Simulation summary

time-dependent r2SCAN run on CoFeS₄ (space group P2₁/c) finished: main peak of electron energy loss by TDDFT = 24.7 eV
time-dependent r2SCAN run on CuMn₂S₄ (space group Fd3̄m) finished: main peak of electron energy loss by TDDFT = 21.7 eV